| Compound | System | Theory | Remark | Initial-state ΔBE(Ga 1s) vs. the Ga mean in the defect-free film [eV] | Ga 1s binding energy shift in the initial-state approximation, relative to the same atom without the defect [eV] |
|---|---|---|---|---|---|
| amorphous InGaZnO4 of low density (5.53 g/cm³) | Ga atom (bonded to 4 O; 2.51 Å from the defect) at interstitial H (charge +1; as a hydroxyl; nearest metals Zn at 2.4 Å, Ga at 2.5 Å, Ga at 2.5 Å, In at 2.6 Å and In at 3.0 Å) | DFT-r2SCAN | not checked against measurements; a learned potential made the glass; without the cell's charged background, about 0.2 eV higher per unit of positive charge; with the core hole its sign may differ | 0.55 | 0.22 |